With MS-PBEl, we obtain for Ag2CTi2 (#166) a density of states within about 0.2 eV of the Fermi energy of 0.476 states/eV per atom. Calculations on CZn2 (#194) (with the lattice vectors of Al2C) with PBEsol yield a density of states within about 0.2 eV of the Fermi energy of 0.457 states/eV per atom. Calculations on AuGaZr (#194) with LDA yield a density of states within about 0.2 eV of the Fermi energy of 0.723 states/eV per atom and an energy relative to the F-43m phase of -27.69 meV per atom. With LDA (VWN), we obtain for S2V (#166) (+1.6% (0001) biaxial strain) a density of states within about 0.2 eV of the Fermi energy of 0.801 states/eV per atom, an average band velocity magnitude at EF of 2.743 10⁵ m/s and a largest atomic spin magnetic moment of 0.000 Bohr magnetons. Calculations on Au5Lu (#216) with LDA yield a density of states within about 0.2 eV of the Fermi energy of 0.487 states/eV per atom. With HSE06, we obtain for TiMo5 (P4/mmm) a density of states within about 0.2 eV of the Fermi energy of 0.393 states/eV per atom. With r2SCAN+rVV10, we obtain for GaLa2Ni (#123) a density of states within about 0.2 eV of the Fermi energy of 0.727 states/eV per atom and an average band velocity magnitude at EF of 3.908 10⁵ m/s. With PBEsol, we obtain for Au3Ba2 (#166) a density of states within about 0.2 eV of the Fermi energy of 0.490 states/eV per atom, a G_VRH of 14.72 GPa, an E_Hill of 39.38 GPa, a second-order elastic constant C11 of 73.22 GPa, a second-order elastic constant C12 of 47.30 GPa and a second-order elastic constant C13 of 30.47 GPa.